compound  symmetry  case  theory  work function [eV]  experiment
holmium ruthenium silicide HoRuSi$_2$  P2$_1$/m, monoclinic  (100)-oriented surface  r2SCAN  3.2  -
Zr$_4$PtGa intermetallic  P4/mcc, tetragonal  (332)-oriented surface  r2SCAN  4.0  -
Ta4NbC4  I4/m  (001) surface  r2SCAN  3.7  -
barium gold arsenide BaAuAs  P6$_3$/mmc, hexagonal  (10$\bar{1}$2)-oriented surface  r2SCAN  3.1  -
NiCuBi$_2$ intermetallic  P$\bar{3}$m1, trigonal  (10$\bar{1}$1)-oriented surface, non-spin-polarized  r2SCAN  4.3  -
cubic tantalum carbide (100) surface  -  -  r2SCAN  3.6  TaC (Fm-3m): work function = 3.8 eV
Ta$_3$Ni$_2$ intermetallic  I4/mmm, tetragonal  (107)-oriented surface, non-spin-polarized  r2SCAN  4.5  -
Nb2C  Pnma  (100) surface  r2SCAN  3.4  -
Fe13Ge2  C2/m  (71-1) surface  r2SCAN  4.7  -
ordered MnFe$_2$Ge$_{0.5}$Si$_{0.5}$ (01$\bar{1}$8) surface  R$\bar{3}$m, rhombohedral  -  r2SCAN  4.5  -
Ni$_5$O$_4$(AsO$_4$)$_2$ (130) surface  C2/m, monoclinic  -  r2SCAN  6.0  -
orthorhombic chromium monoboride (131) surface  -  -  r2SCAN  4.2  CrB (Cmcm): work function = 3.03 eV (298 K)
GaSb  P4/nmm  (001) surface  r2SCAN+rVV10  4.8  GaSb (cubic, F-43m): work function = 4.76 eV (300 K)
Sc$_6$IrAg$_5$ intermetallic  Cmmm, orthorhombic  (132)-oriented surface  r2SCAN  3.6  -
Pd$_6$PtIn intermetallic  C2/m, monoclinic  (31$\bar{2}$)-oriented surface  r2SCAN  5.1  -
ZrAsSe  P4/nmm  (001) surface  r2SCAN  4.5  -
L12 Mg$_3$In (110) surface  Pm$\bar{3}$m, cubic  -  r2SCAN  3.8  -
silver palladium sulfide AgPd$_3$S$_4$  Pm$\bar{3}$n, cubic  (100)-oriented surface  r2SCAN  5.6  -
BaPdBi intermetallic  Pnma, orthorhombic  (211)-oriented surface  PBEsol  3.2  -
zirconium rhodium boride ZrRh$_3$B  Pm$\bar{3}$m, cubic  (310)-oriented surface  r2SCAN  4.5  -
calcium palladium silicide Ca$_3$Pd$_4$Si$_4$  Immm, orthorhombic  (017)-oriented surface  r2SCAN  3.9  -
zinc manganese iron oxide ZnMnFe$_4$O$_8$  F$\bar{4}$3m, cubic  (100)-oriented surface  r2SCAN  4.7  -
PrP  Fm-3m  (100) surface  r2SCAN+rVV10  3.9  -
yttrium nickel silicide YNi$_3$Si$_2$  C2/m, monoclinic  (11$\bar{3}$)-oriented surface  r2SCAN  4.3  -
SnSbTe$_3$ (001) surface  P2$_1$/m, monoclinic  -  r2SCAN+rVV10  5.0  -
Ni$_3$O$_2$(BO$_3$)  Pbam, orthorhombic  (011)-oriented surface  r2SCAN  5.4  -
CrB-type ZrAl (001) surface  -  -  r2SCAN  3.8  -
TaRuPd$_2$ intermetallic  P4/mmm, tetragonal  (001)-oriented surface  r2SCAN  4.2  -
FePd$_6$Au intermetallic  P4/mmm, tetragonal  (112)-oriented surface  r2SCAN  5.0  -
L10 iron palladium (110) surface  -  -  r2SCAN  4.5  -
ruthenium germanide RuGe$_2$  C2/m, monoclinic  (20$\bar{1}$)-oriented surface  RPBE  4.6  -
BaAg$_2$Sn$_2$ intermetallic  I4/mmm, tetragonal  (102)-oriented surface  r2SCAN  3.5  -